Na2CrF5 [C2/c, no. 15]
functional: PBE+U
lattice parameter along the a axis: 11.67 Å
lattice constant b: 5.532 Å
cell parameter along the c axis: 7.450 Å
lattice angle β of the conventional cell: 112.7 deg

NbTaSiGe [Pmm2], at 16 GPa
functional: DFT-PBE
lattice parameter along the a axis: 3.170 Å
lattice constant b: 8.026 Å
cell parameter along the c axis: 4.810 Å
mass density: 10.16 g/cm^3
⟨dNN⟩: 2.636 Å
mean distance d_avg of the 12 nearest atoms from the Nb site: 2.810 Å

AlZrTaC3 [C2, no. 5]
functional: DFT-PBE
lattice parameter along the a axis: 5.523 Å
lattice constant b: 9.542 Å
cell parameter along the c axis: 3.192 Å
mass density: 8.108 g/cm^3
⟨dNN⟩: 2.215 Å

Ge6O [P-31c, no. 163]
functional: DFT-PBEsol
lattice parameter along the a axis: 5.319 Å
cell parameter along the c axis: 9.458 Å
mass density: 6.475 g/cm^3
⟨dNN⟩: 2.330 Å

ZrGeSi2O8 [I-4, no. 82], +1.5% equibiaxial strain in (001)
functional: DFT-PBEsol
lattice parameter along the a axis: 4.650 Å
cell parameter along the c axis: 10.56 Å
mass density: 5.064 g/cm^3
⟨dNN⟩: 1.734 Å
min. Ge–1NN distance: 1.959 Å
first-shell Ge bond distance (max.): 1.959 Å

HfTiN [Cmmm], -0.5% uniaxial strain along [100]
functional: DFT-r2SCAN
lattice parameter along the a axis: 6.986 Å
lattice constant b: 7.507 Å
cell parameter along the c axis: 3.144 Å
mass density: 9.681 g/cm^3
⟨dNN⟩: 2.129 Å
min. N–1NN distance: 2.098 Å

AlB5N6 [P-62m, no. 189], +1.5% equibiaxial strain in (0001)
functional: PBE+D3(BJ)
lattice parameter along the a axis: 4.596 Å
cell parameter along the c axis: 6.365 Å
mass density: 2.354 g/cm^3
⟨dNN⟩: 1.508 Å
min. B–1NN distance: 1.432 Å
first-shell B bond distance (max.): 1.543 Å

ordered In1.5Al0.5O3 [R3, no. 146], R3 ordering, 50% unlike pairs
functional: DFT-PBEsol
lattice parameter along the a axis: 5.337 Å
cell parameter along the c axis: 14.07 Å
mass density: 6.711 g/cm^3
⟨dNN⟩: 1.996 Å